Computed values

When a free-standing (110) film of 8 cation layers cut from monoclinic (P21/c) Hf0.5Zr0.5O2 (Hf and Zr in alternate planes, with 2 H2O taken up on each face per 38 Å² cell) is calculated with r²SCAN+rVV10 (remark: not checked against measurements), the surface stress along the cell's 5.27 Å edge (positive if tensile) is -0.44 N/m, the surface stress perpendicular to the cell's 5.27 Å edge (positive if tensile) is 0.77 N/m and the magnitude of the shear surface stress along the cell's 5.27 Å edge is 0.01 N/m.